Simulation summary

With r2SCAN+rVV10, we obtain for Cs<sub>2</sub>P<sub>2</sub>Se<sub>6</sub> (Immm) (at a temperature of 300 K) a κ<sub>L</sub> of 0.60 W/mK, an isotope-pure lattice thermal conductivity (LTC) of 0.60 W/mK, a κ<sub>L</sub> at 100 nm grain size of 0.52 W/mK, a thermal diffusivity due to phonons of 0.50 mm²/s, a C<sub>V</sub> of 1.19 MJ/(m³ K) and a C<sub>v</sub>-weighted anharmonic phonon linewidth as % of frequency of 4.2.
Calculations on BaSiO<sub>3</sub> (barium metasilicate) (C2/c) (at a temperature of 300 K) with DFT (r2SCAN) yield a κ<sub>L</sub>,a of 2.5 W/mK, a κ<sub>lat</sub> (b axis) of 2.3 W/mK and a κ<sub>L</sub>,c of 2.8 W/mK.
Calculations on B1 barium sulfide (at a temperature of 300 K) with r2SCAN+rVV10 yield a κ<sub>L</sub> of 8.4 W/mK, an isotope-pure lattice thermal conductivity (LTC) of 8.4 W/mK, a κ<sub>L</sub> at 100 nm grain size of 3.8 W/mK, a thermal diffusivity due to phonons of 6.8 mm²/s, a C<sub>V</sub> of 1.22 MJ/(m³ K) and a C<sub>v</sub>-weighted anharmonic phonon linewidth as % of frequency of 2.4.
With DFT (r2SCAN), we obtain for Sc<sub>2</sub>SiO<sub>5</sub> (scandium oxyorthosilicate) (I4<sub>1</sub>/amd) (at a temperature of 300 K) a κ<sub>L</sub>,a of 12 W/mK, a κ<sub>lat</sub> (b axis) of 12 W/mK and a κ<sub>L</sub>,c of 5.3 W/mK. In experiments on Sc2SiO5 (monoclinic C2/c), the thermal conductivity is 7.5 W/(m K) (single crystal, 303 K, undoped).
With r2SCAN+rVV10, we obtain for the yttrium bismuth telluride YBiTe<sub>3</sub> (R3m) (at a temperature of 600 K) a κ<sub>L</sub> of 1.1 W/mK, an isotope-pure lattice thermal conductivity (LTC) of 1.1 W/mK, a κ<sub>L</sub> at 100 nm grain size of 0.83 W/mK, a thermal diffusivity due to phonons of 0.91 mm²/s, a C<sub>V</sub> of 1.19 MJ/(m³ K) and a C<sub>v</sub>-weighted anharmonic phonon linewidth as % of frequency of 3.6.
With DFT (r2SCAN), we obtain for OsGa<sub>3</sub> intermetallic (P4<sub>2</sub>/mnm) (at a temperature of 600 K) a κ<sub>L</sub>,a of 3.4 W/mK, a κ<sub>lat</sub> (b axis) of 3.4 W/mK and a κ<sub>L</sub>,c of 2.8 W/mK.
Calculations on the copper molybdenum selenide Cu<sub>2</sub>MoSe<sub>4</sub> (I-42m) (at a temperature of 300 K) with r2SCAN+rVV10 yield a κ<sub>L</sub> of 4.9 W/mK, an isotope-pure lattice thermal conductivity (LTC) of 5.1 W/mK, a κ<sub>L</sub> at 100 nm grain size of 3.2 W/mK, a thermal diffusivity due to phonons of 3.0 mm²/s, a C<sub>V</sub> of 1.67 MJ/(m³ K) and a C<sub>v</sub>-weighted anharmonic phonon linewidth as % of frequency of 1.1.
With DFT (r2SCAN), we obtain for CaZrV2O8 (I-4m2) (at 300 K) a κ<sub>L</sub>,a of 5.2 W/mK, a κ<sub>lat</sub> (b axis) of 5.2 W/mK and a κ<sub>L</sub>,c of 6.9 W/mK.
With DFT (r2SCAN), we obtain for Zn3BeO4 (Pmn21) (at 300 K) a κ<sub>L</sub>,a of 19 W/mK, a κ<sub>lat</sub> (b axis) of 17 W/mK and a κ<sub>L</sub>,c of 22 W/mK.
With DFT (r2SCAN), we obtain for Li16Ta2ON8 (R-3) (at 300 K) a κ<sub>L</sub> of 4.7 W/mK, an isotope-pure lattice thermal conductivity (LTC) of 4.7 W/mK, a κ<sub>L</sub> at 100 nm grain size of 3.6 W/mK, a thermal diffusivity due to phonons of 1.5 mm²/s, a C<sub>V</sub> of 3.07 MJ/(m³ K) and a C<sub>v</sub>-weighted anharmonic phonon linewidth as % of frequency of 3.4.
With DFT (r2SCAN), we obtain for Y3GaO6 (Cmc21) (at 300 K) a κ<sub>L</sub> of 5.7 W/mK, an isotope-pure lattice thermal conductivity (LTC) of 5.7 W/mK, a κ<sub>L</sub> at 100 nm grain size of 3.7 W/mK, a thermal diffusivity due to phonons of 2.3 mm²/s, a C<sub>V</sub> of 2.46 MJ/(m³ K) and a C<sub>v</sub>-weighted anharmonic phonon linewidth as % of frequency of 1.8.
With DFT (r2SCAN), we obtain for Ba2CaC6O6N6 (R-3) (at 300 K) a κ<sub>L</sub> of 2.6 W/mK, an isotope-pure lattice thermal conductivity (LTC) of 2.6 W/mK, a κ<sub>L</sub> at 100 nm grain size of 2.0 W/mK, a thermal diffusivity due to phonons of 1.4 mm²/s, a C<sub>V</sub> of 1.86 MJ/(m³ K) and a C<sub>v</sub>-weighted anharmonic phonon linewidth as % of frequency of 2.5.
Calculations on alpha-cristobalite germanium dioxide (P4<sub>1</sub>2<sub>1</sub>2) (at a temperature of 600 K) with DFT (r2SCAN) yield a κ<sub>L</sub>,a of 2.4 W/mK, a κ<sub>lat</sub> (b axis) of 2.4 W/mK and a κ<sub>L</sub>,c of 3.7 W/mK.
With r2SCAN+rVV10, we obtain for ordered MoTe<sub>0.5</sub>Se<sub>1.5</sub> (P-6m2) (at a temperature of 600 K) a κ<sub>L</sub>,a of 19 W/mK, a κ<sub>lat</sub> (b axis) of 19 W/mK and a κ<sub>L</sub>,c of 0.61 W/mK.
Calculations on CoSbS<sub>3</sub> (Pnma) (at a temperature of 600 K) with DFT (r2SCAN) yield a κ<sub>L</sub>,a of 0.85 W/mK, a κ<sub>lat</sub> (b axis) of 3.7 W/mK and a κ<sub>L</sub>,c of 0.62 W/mK.
Calculations on the bismuth magnesium palladium oxide Bi<sub>2</sub>MgPdO<sub>6</sub> (P2<sub>1</sub>/c) (at a temperature of 600 K) with DFT (r2SCAN) yield a κ<sub>L</sub> of 2.0 W/mK, an isotope-pure lattice thermal conductivity (LTC) of 2.0 W/mK, a κ<sub>L</sub> at 100 nm grain size of 1.7 W/mK, a thermal diffusivity due to phonons of 0.62 mm²/s, a C<sub>V</sub> of 3.15 MJ/(m³ K) and a C<sub>v</sub>-weighted anharmonic phonon linewidth as % of frequency of 7.1.